DFT results

compound, space group, case, method, remark, result
Sr2LaTaP4, C2/m, -, DFT (PBE), -, volume per atom 24.5 Å³/atom
antifluorite rubidium sulfide, "Fm-3m, no. 225", -, PBE+D2, without LO-TO splitting, highest-frequency Γ mode without LO–TO splitting 170 1/cm
MnSnN2, "P3m1, no. 156", -, r2SCAN+rVV10, -, electronic DOS in a window of about ±0.2 eV centered on the Fermi energy 0.244 states/eV per atom; mean carrier speed at the Fermi energy 4.583 10⁵ m/s; degree of spin polarisation around E_F 44.78 %; maximum atom-resolved spin moment 2.982 Bohr magnetons
In4SiO8, "C2/m, no. 12", -, SCAN, -, electron effective mass 0.25 m_0
Cs2TaCl6, "Fm-3m, no. 225", -, r2SCAN meta-GGA, -, bulk modulus K 13 GPa
CdSnS2, "P4mm, no. 99", 0.5 GPa, DFT-LDA, -, volume per atom 21.8 Å³/atom
Ga6P2AsSb3, "Pm, no. 6", -1.6% isotropic strain within the (001) plane, DFT (PBEsol), -, elastic strain energy 5.787 meV/atom; average in-plane stress (σ_xx + σ_yy)/2 (tensile > 0) -2.340 GPa
Ba2AlVO6, "P4/mmm, no. 123", -, DFT (PBE), -, lattice parameter a 3.931 angstrom; lattice parameter c 8.056 angstrom; mass density 5.982 g/cm^3; average nearest-neighbour interatomic distance 2.097 angstrom
PbSiC2, "P3m1, no. 156", -, DFT (PBEsol), -, heat of formation 0.84 eV per atom
BaSrNb2O6, "Fm-3m, no. 225", -, MACE-MPA-0 (machine-learned potential), -, longitudinal acoustic velocity (polycrystalline average) 6.554 km/s; polycrystalline shear wave velocity 3.468 km/s; Debye temperature from elastic wave velocities 479.6 K
ordered CuIn0.5Al1.5, "Fmm2, no. 42", -, DFT (PBEsol), -, volume per atom 15.6 Å³/atom
MoSTe, Cm, +4.5% uniaxial strain along [001], PBE+D3(BJ), -, maximum first-shell bond length around sulfur 2.424 angstrom; mean strain normal to the load axis -1.247 %
SbBN2, "P-3m1, no. 164", -, DFT-LDA, doubtful, harmonic mean of the directional hole effective masses 0.568 m_0
MgZrTa2O8, "Cm, no. 8", -, DFT (PBE), -, heat of formation -2.88 eV per atom
Sr2ZrNbO6, "P4/mmm, no. 123", relaxed from P4mm, DFT (PBEsol), -, electronic DOS in a window of about ±0.2 eV centered on the Fermi energy 0.212 states/eV per atom; ΔE (vs. P4/mmm phase) 0.00 meV/atom
TiNb3Ru4, "P4/mmm, no. 123", -, DFT (PBE), -, electronic DOS in a window of about ±0.2 eV centered on the Fermi energy 1.134 states/eV per atom
KLaZrNbO6, F-43m, at 2.5 GPa, vdW-DF-C09, -, calculated bandgap energy 0.00 eV
AlInGa2O6, "P-3m1, no. 164", +1.5% isotropic strain within the (10-10) plane, MACE-MPA-0 (machine-learned potential), -, volume per atom 11.2 Å³/atom
Zn4TeSe3, P-43m, -, PET-OMat-S+D3(BJ) (machine-learned potential), -, bulk modulus K 58 GPa
GeSnO3, "Amm2, no. 38", -, DFT (PBE), -, maximum first-shell bond length around tin 2.189 angstrom
CrMn2GaN, "P4/mmm, no. 123", -, rSCAN, doubtful: it includes the strain energy of another functional's geometry, heat of formation -0.21 eV per atom
Au3Bi, "Pmmn, no. 59", -, DFT (PBE), -, electronic DOS in a window of about ±0.2 eV centered on the Fermi energy 0.433 states/eV per atom
WTaCN, Pm, -, DFT (PBEsol), -, calculated bandgap energy 0.00 eV
TaW2, "Fmmm, no. 69", uniaxially strained by +2.4% along [001], DFT (PBEsol), -, maximum first-shell bond length around tungsten 2.823 angstrom; mean strain normal to the load axis -0.765 %